Computed values

formula, space group, case, theory, result
NiPtSi2, Pmc2_1, -, SevenNet-l3i5 (machine-learned potential), heat of formation -0.60 eV/atom
SrAg2GeS2Se2, P1, "biaxial ε∥ = -1%, (010) plane", GW (G₀W₀@HSE06), theoretical E_gap 1.39 eV
SnPt2SSe5, P3m1, -, r2SCAN+D3(BJ), density of states within about 0.2 eV of the Fermi energy 0.089 states/eV per atom
K2NiF4-type Ca2GeO4, I4/mmm, "biaxial ε∥ = +1.5%, (100) plane", TASK, harmonic average of the effective mass of holes over crystal directions 1.401 m_e; 50th-percentile optical transition energy 11.32 eV